At the r²SCAN level, the (210) surface plane of TiW2Re intermetallic (F-43m, cubic) shows a work function of 4.21 eV.

According to r2SCAN+rVV10, TiReB (Cmcm) has a net moment of 0.00 μB per atom.

According to r²SCAN, Cu2Mg11O13 (copper magnesium oxide) (C2/m, monoclinic) has a largest atomic moment of 0.59 μB, a magnetisation of 0.00 T and a lead of parallel spins over the best other order of -65.5 meV per magnetic atom.

According to r²SCAN, TlNd3Te2 (thallium neodymium telluride) (Pnma, orthorhombic) has an energy of formation of -1.34 eV per atom.

According to r²SCAN, the face-centered cubic magnesium (111) surface (remark: on (111)) has a barrier to splitting gaseous H2 in r2SCAN of 0.895 eV, an energy of H2's fragments side by side in r2SCAN of -0.19 eV and a transition-state energy for splitting H2 in r2SCAN of 0.90 eV.

According to HSE06, CaNd2Te4 (calcium neodymium telluride) (I-42d, tetragonal) (remark: 4f levels left out) has a calculated least direct gap of 1.73 eV.

At the PBEsol level, Ti63Bi intermetallic (Fmm2, orthorhombic) shows a volume of 16.8 Å³ per atom.

At the r2SCANh level, Zn16Si16As16P15N (C2, monoclinic) shows a net moment of 0.00 μB per atom.

According to r2SCAN+rVV10, the (201) surface plane of ScTe2 (scandium telluride) (Pnma, orthorhombic) has a surface energy of 0.47 J/m².

According to BEEF-vdW, on RPBE's structures, the (110) surface plane of Ti2MoCu intermetallic (Fm-3m, cubic) (slab: large) has an adsorption energy of CO by BEEF-vdW of -1.95 eV.

At the r²SCAN level, the (111) surface plane of Sc2NiSi3 (scandium nickel silicide) (Fmmm, orthorhombic) (remark: on (111), next to Ni, Sc and Si) shows an energy of H2's fragments side by side in r2SCAN of -0.61 eV.

At the r2SCAN+U level, Sr4V4O11 (strontium vanadium oxide) (Pm, monoclinic) shows a calculated least direct gap of 0.43 eV and a calculated band gap with spin-orbit coupling of 0.43 eV.

At the r2SCAN+rVV10 level, PtSeS (P3m1, trigonal) shows an energy of formation of -0.43 eV per atom.

At the r²SCAN level, the (101) surface plane of Ir3Ge (iridium germanide) (I4/mcm, tetragonal) shows an adsorption energy of whole H2O in r2SCAN of -0.55 eV.

At the LDA level, Ba3Ge5 (barium germanide) (Cmcm, orthorhombic) shows an energy of formation of -0.64 eV per atom.

According to r²SCAN, the (001) surface plane of PuNi2Ga intermetallic (Pmma, orthorhombic) (remark: on (001), next to Ga and Pu) has a barrier to splitting adsorbed N2 in r2SCAN of 1.05 eV, a barrier to splitting gaseous N2 in r2SCAN of 0.58 eV, an energy of N2's fragments side by side in r2SCAN of -0.37 eV and a transition-state energy for splitting N2 in r2SCAN of 0.575 eV.